rev-vdW-DF2 run on Zn(C₂H₅) adsorbed on the Co (0001) facet (remark: this method missed its lab check) finished: energy of formation from Zn(s), CH₄(g) and H₂(g) = 0.77 eV
r2SCAN+rVV10//rev-vdW-DF2 run on MoO adsorbate on a Mo/Si-terminated (110) slab of tetragonal MoSi₂ (remark: the same calculation in rev-vdW-DF2 missed its lab check) finished: energy of formation from Mo(s), H₂O(g) and H₂(g) = 0.80 eV